DFT results

the reaction MoF6* → MoF5* + F* on Mo(321) precovered with 5.4 Si per nm², 1.11 nm² cell by harmonic transition-state theory on r2SCAN+rVV10//rev-vdW-DF2 (remark: the same calculation in rev-vdW-DF2 missed its lab check on clean surfaces' barriers; may be too fast, as any rise to the separated fragments isn't counted; further bonds break past the saddle) -> log10 of the forward rate constant in s⁻¹ (200 °C) 8.7, log10 of the forward rate constant in s⁻¹ (300 °C) 9.4, log10 of the forward rate constant in s⁻¹ (400 °C) 9.9, log10 of the reaction probability per collision from the gas (300 °C) 0.0
reaction Rh(EtCp)(cod)* + O* → Rh(cyclo[CCH2CH2CHCHCH2CH2CH])(EtCp)* + OH* on Rh(211), cod: 1,5-cyclooctadiene by harmonic transition-state theory on r2SCAN+rVV10//rev-vdW-DF2 (remark: the same calculation in rev-vdW-DF2 missed its lab check on barriers; an adsorbate's ring lies on the surface, and has nearly left its metal; the slab's lower magnetic state isn't used) -> log10 of the forward rate constant in s⁻¹ (200 °C, per site at unit coverages) 5.7, log10 of the forward rate constant in s⁻¹ (300 °C, per site at unit coverages) 7.0, log10 of the forward rate constant in s⁻¹ (400 °C, per site at unit coverages) 7.9, log10 of the backward rate constant in s⁻¹ (300 °C, per site at unit coverages) 1.7
CH3OH* → CH2OH* + H* on acac-precovered Ru(0001) (2.5 acac/nm²), 1.59 nm² cell, acac: acetylacetonate by harmonic transition-state theory on optB88-vdW//rev-vdW-DF2 (remark: the same calculation in rev-vdW-DF2 missed its lab check on clean surfaces' barriers; the barrier may be too high, as the path starts above the reactants' lowest state) -> log10 of the forward rate constant in s⁻¹ (200 °C) 2.4, log10 of the forward rate constant in s⁻¹ (300 °C) 4.1, log10 of the forward rate constant in s⁻¹ (400 °C) 5.3, log10 of the backward rate constant in s⁻¹ (300 °C, per site at unit coverages) 3.4, log10 of the reaction probability per collision from the gas (300 °C, if the layer doesn't block it) -5.6
CCHCC(O)CH2CH2CC* → CCCH2CH2CO* + CCHC* on Ir(100) by harmonic transition-state theory on optB88-vdW//rev-vdW-DF2 (remark: the same calculation in rev-vdW-DF2 missed its lab check on barriers) -> log10 of the forward rate constant in s⁻¹ (200 °C) 3.2, log10 of the forward rate constant in s⁻¹ (300 °C) 5.0, log10 of the forward rate constant in s⁻¹ (400 °C) 6.3, log10 of the backward rate constant in s⁻¹ (300 °C, per site at unit coverages) 6.1